Simulation summary

Formula; System; Theory; Remark; Result
Sn_5 cluster on β-Si3N4(10-10) with 4.5 NH2 and 4.5 NH groups per nm²; lowest-energy non-flat-lying structure; r2SCAN+rVV10; -; "smallest Sn-Sn separation within the cluster 2.82 Å; d_min to surface N 2.37 Å; net atomic charge summed over the cluster, Bader method -0.09 e; net spin magnetisation of the cluster by Hirshfeld partitioning 0.0 μB; E_adh (vs. isolated cluster at its as-adsorbed geometry, positive if bound) 2.09 eV"
Sn_5 supported on the 0.5 ML (2×1) phase of O chemisorbed in the threefold hollows of W(110); lowest-energy flat-lying configuration; r2SCAN+rVV10; the flat form isn't level; "smallest Sn-Sn separation within the cluster 2.97 Å; d_min to surface O 2.14 Å; net atomic charge summed over the cluster, Bader method 1.10 e; net spin magnetisation of the cluster by Hirshfeld partitioning 0.0 μB; E_adh (vs. isolated cluster at its as-adsorbed geometry, positive if bound) 8.48 eV"
a 2-atom Sn cluster on bare Ge(100), with buckled dimers (p(2×2)); lowest flat-lying form; r2SCAN+rVV10; -; "smallest Sn-Sn separation within the cluster 3.02 Å; d_min to surface Ge 2.71 Å; net atomic charge summed over the cluster, Bader method 0.51 e; net spin magnetisation of the cluster by Hirshfeld partitioning 0.0 μB; E_adh (vs. isolated cluster at its as-adsorbed geometry, positive if bound) 4.72 eV"